We ran DFT-PBEsol on NiPt2Co (R-3m, #166) and found that its E_f is -0.04 eV/atom.
We ran MACE-MPA-0 (machine-learned potential) on BiCu6SbTe8 (Amm2, #38) and found that its E_f is -0.08 eV/atom.
We ran DFT-PBEsol on In5Ag9 (P3m1, #156) and found that its E_f is 0.06 eV/atom.
We ran PBEsol+D3(BJ) on LaSbO4 (lanthanum orthoantimonate) (C2/c, #15) (remark: doubtful: it includes the strain energy of another functional's geometry) and found that its E_f is -2.49 eV/atom.